Compound, Space group, Case, Functional, Result
CuGeAsTe, No. 160, (10-14) slab, r2SCAN, surface energy 0.46 J/m2
YCu6O8, Fm-3m, -, r2SCAN, net moment 0.06 μB/atom
Ni6InTe2, No. 107, -, r2SCAN+rVV10, bulk modulus 126 GPa
La3Ni, No. 62, (001) slab, r2SCAN, surface energy 0.82 J/m2
Ba3Pd2Sn2, No. 57, -, r2SCAN, shear modulus 21 GPa; Young's modulus 53 GPa
ThCo2Ni3, Cmmm, (201) surface, r2SCAN, work function 3.99 eV
Gd24BiGa7O48, No. 8, -, HSE06, computed band gap with spin-orbit coupling 3.46 eV
zinc-blende indium arsenide, No. 216, F interstitial (F(i)), "the study of a defect (r2SCAN+rVV10, against HSE06's band edges)", "defect's formation energy in mid-gap, under the growth that favours it 0.98 eV; interstitial's formation energy in mid-gap, from its element -2.56 eV"